Simulation summary

gaseous SiMe2(OiPr), name: isopropoxodimethylsilicon; ωB97M-V//ωB97X-D3(BJ); root-mean-square orbital radius r_rms of the electron removed by vertical ionization: 1.8 Å
gaseous SiH(CF3), name: hydrido(trifluoromethyl)silicon; ωB97M-V//ωB97X-D3(BJ); root-mean-square orbital radius r_rms of the electron removed by vertical ionization: 1.7 Å
gaseous SiF2(NEt2), name: (diethylamido)difluorosilicon; ωB97M-V//ωB97X-D3(BJ); root-mean-square orbital radius r_rms of the electron removed by vertical ionization: 1.8 Å